Calculated properties

| compound | space group | case | theory | remark | result |
|---|---|---|---|---|---|
| an adatom of Hf on free-standing monolayer h-BN | - | - | r2SCAN+rVV10 | such values missed their lab check | transition level above valence band (+2/+1) -1.59 eV; transition level relative to the vacuum level (+2/+1) -7.63 eV; transition level above valence band (+1/0) 1.70 eV; transition level relative to the vacuum level (+1/0) -4.34 eV; transition level above valence band (0/-1) 4.70 eV; transition level relative to the vacuum level (0/-1) -1.34 eV |
| wurtzite CdS | P63mc | interstitial N | r2SCAN+rVV10 with HSE06 band edges | a lower state may be missing | transition level above valence band (+1/0) 1.36 eV; transition level below conduction band (+1/0) 0.87 eV; transition level above valence band (0/-1) 2.03 eV; transition level below conduction band (0/-1) 0.19 eV |
| an extra Ir atom in fluorosilicate glass (SiOF) with 7% F | - | mean over cells' lowest sites | r2SCAN | not checked against measurements; the glass is a bond-switching model; inside a band | transition level above valence band (+3/+2) -1.02 eV |
| tetragonal germanium dioxide | - | Cr$_\text{i}$ | DD-RSH-CAM | a lower state may be missing; less sure for a partly filled d or f shell; the host's gap may be too wide; this method missed its lab check | transition level above valence band (+3/+2) 4.53 eV; transition level below conduction band (+3/+2) 0.70 eV |
| α-alumina | R$\bar{3}$c | Hf$_\text{Al}$, total spin moment of 0 μB in the -1 charge state and 1 μB in the -2 charge state | HISS | this method missed its lab check | transition level above valence band (-1/-2) 8.74 eV; transition level below conduction band (-1/-2) 0.70 eV |
| amorphous SiO$_{2}$ with one added Y atom | - | averaged over the lowest-energy site in each cell | r2SCAN+rVV10 on r2SCAN geometries | not checked against measurements; a learned potential made the glass; charge or spin leaves the guest in some cells | transition level above valence band (+3/+2) 2.17 eV; transition level above valence band (+2/+1) 2.19 eV |
| wurtzite BeO | P63mc | Ru on Be's site | r2SCAN with HSE06 band edges | less sure for a partly filled d or f shell; an unsure finite-size correction; the host's gap may be too narrow | transition level above valence band (+2/+1) 2.60 eV; transition level below conduction band (+2/+1) 6.96 eV; transition level above valence band (-2/-3) 8.15 eV; transition level below conduction band (-2/-3) 1.42 eV; transition level above valence band (-3/-4) 8.84 eV; transition level below conduction band (-3/-4) 0.73 eV |
| vanadium on W's site in free-standing monolayer 2H-WTe2 | - | - | r2SCAN+rVV10 + spin-orbit coupling | a carrier spreads over the cell; such values missed their lab check | transition level above valence band (0/-1) 0.32 eV; transition level below conduction band (0/-1) 0.53 eV; transition level relative to the vacuum level (0/-1) -4.27 eV |